DFT results

formula	symmetry	functional	volume per atom [Å^3/atom]
ordered AgTa$_{0.5}$Nb$_{0.5}$O$_{3}$	R3	r²SCAN	12.2